Calculated properties

formula & symmetry & system & functional & remark & PL band maximum ħω_max for radiative capture of a VBM hole in charge state +1 [eV] \\
\hline
ordered Hf$_{0.5}$Zr$_{0.5}$O$_2$ & No. 2 & interstitial aluminum, alloy with an ordered atomic arrangement & r2SCAN with HSE06 band edges & a lower state may be missing; such peaks were too low in GaN & 2.68 \\